DFT-PBEsol predicts that tetragonal BaRh4Sn6 (001) (No. 121) (14.4 Å thick film) has a surface energy γ of 1.04 J m⁻².